Computed values

crystal	symmetry	system	theory	calculated electronic band gap [eV]
HfAg2SeO6	Fm-3m	cell parameters taken from Ag2HfTeO6	TASK	1.60